formula & symmetry & system & theory & cell volume per atom [Å³ per atom] \\
\hline
Bi2Te2Se & R-3m & biaxial ε∥ = -4.5%, (0001) plane & PBE+D3(BJ) & 30.4 \\
TiMoRu3Co3 & P4mm & at 6 GPa & PET-MAD-S 1.6 (machine-learned potential) & 12.4 \\
InGa3N4 & Cm & - & GFN1-xTB (tight binding) & 13.9 \\
WNi2Cu & Fm-3m & - & PBE & 12.3 \\